DFT results

[SevenNet-0 (machine-learned potential)] RuIr2NiAl4 (10-10) surface (R-3m, #166), d_slab = 3.6 Å: surface energy = 2.25 J/m2
[GGA-PBE] CoPdNi (11-20) surface (P3m1, #156), d_slab = 5.3 Å: surface energy = 1.76 J/m2
[PET-MAD-S 1.6+D3(BJ) (machine-learned potential)] InGaAsSb (11-20) surface (R3m, #160), d_slab = 4.4 Å: surface energy = 0.58 J/m2
[optB88-vdW] PbGeCSi (11-20) surface (P3m1, #156), d_slab = 3.8 Å (remark: doubtful: it includes the strain energy of another functional's geometry): surface energy = 0.81 J/m2
[PW91] YSc2N3 (P-3m1), (10-10) surface, 5.6 Å film (remark: doubtful: it includes the strain energy of another functional's geometry): surface energy = 3.15 J/m2
[SevenNet-l3i5 (machine-learned potential)] TaVO5 (010) surface (P2_1/m, #11), d_slab = 7.5 Å: surface energy = 0.54 J/m2
[GGA-PBEsol] ReSb4 (010) surface (P-1, #2), d_slab = 19.4 Å: surface energy = 0.60 J/m2
[PET-OMat-S (machine-learned potential)] IrCo3Ni2 (10-10) surface (P-3m1, #164), d_slab = 8.8 Å: surface energy = 2.25 J/m2